| Formula | Symmetry | Functional | Electron effective mass m* [m_e] |
|---|---|---|---|
| KLi2Sb | No. 59 | DFT (PBEsol) | 0.25 |